Simulation summary

DFT (r2SCAN) gives YSbS (space group P4/nmm) a shortest Y–S distance of 2.75 angstrom and a shortest Sb–Sb distance of 2.88 angstrom.
r2SCAN+rVV10 predicts that monoclinic CsAgYBr6 (space group C2) has a shortest Ag–Br distance of 2.60 angstrom, a shortest Y–Br distance of 2.72 angstrom and a shortest Cs–Br distance of 3.53 angstrom.
DFT (r2SCAN) predicts that orthorhombic HfCoSi (space group Cmcm) has a shortest Co–Si distance of 2.31 angstrom and a shortest Hf–Si distance of 2.69 angstrom.
DFT (r2SCAN) predicts that monoclinic Ag2Au2In (space group C2/m) has a shortest Ag–Ag distance of 2.90 angstrom, a shortest Au–In distance of 2.91 angstrom, a shortest Ag–Au distance of 2.92 angstrom and a shortest Au–Au distance of 2.92 angstrom.
DFT (r2SCAN) predicts that monoclinic ZnGa5Al6 (space group C2/m) has a shortest Ga–Al distance of 2.81 angstrom, a shortest Ga–Ga distance of 2.82 angstrom and a shortest Zn–Al distance of 2.82 angstrom.
r2SCAN+rVV10 gives Ba2ZnCl6 (space group P21/c) a shortest Zn–Cl distance of 2.40 angstrom and a shortest Ba–Cl distance of 3.09 angstrom.
DFT (r2SCAN) gives Li3Sr2C6O6N6F (space group P63/m) a shortest C–O distance of 1.28 angstrom, a shortest C–N distance of 1.35 angstrom, a shortest Li–F distance of 1.91 angstrom and a shortest Sr–F distance of 2.60 angstrom.
r2SCAN+rVV10 gives C8H8ClNO6 (space group P-1) a shortest H–O distance of 0.99 angstrom, a shortest H–N distance of 1.02 angstrom, a shortest C–H distance of 1.08 angstrom, a shortest C–O distance of 1.22 angstrom, a shortest C–C distance of 1.34 angstrom and a shortest O–Cl distance of 1.44 angstrom.
r2SCAN+rVV10 gives t-elemental selenium a shortest Se–Se distance of 2.39 angstrom.
DFT (r2SCAN) predicts that orthorhombic Cu5GaSi (space group Cmcm) has a shortest Cu–Ga distance of 2.34 angstrom and a shortest Cu–Si distance of 2.37 angstrom.
DFT (r2SCAN) gives tetragonal Y8CuGe5 (space group I-4) a shortest Y–Cu distance of 2.85 angstrom and a shortest Y–Ge distance of 2.87 angstrom.
DFT (r2SCAN) predicts that triclinic V2Ni5Rh2 (space group P-1) has a shortest Ni–Ni distance of 2.43 angstrom, a shortest V–Rh distance of 2.46 angstrom and a shortest V–Ni distance of 2.47 angstrom.
r2SCAN+rVV10 gives rhombohedral NbMo2Se4S2 (space group R3m) a shortest Nb–S distance of 2.48 angstrom and a shortest Mo–Se distance of 2.53 angstrom.
DFT (r2SCAN) predicts that tetragonal ScRhIn2 (space group I4/mmm) has a shortest Rh–In distance of 2.76 angstrom, a shortest Sc–Rh distance of 2.80 angstrom and a shortest In–In distance of 3.10 angstrom.
r2SCAN+U gives monoclinic CeYAc2O6 (space group P2_1/c) a shortest Y–O distance of 2.25 angstrom, a shortest Ce–O distance of 2.36 angstrom and a shortest Ac–O distance of 2.47 angstrom.
r2SCAN+rVV10 predicts that orthorhombic La5Ga2Te2 (space group Cmce) has a shortest Ga–Ga distance of 2.75 angstrom, a shortest La–Ga distance of 3.20 angstrom and a shortest La–Te distance of 3.31 angstrom.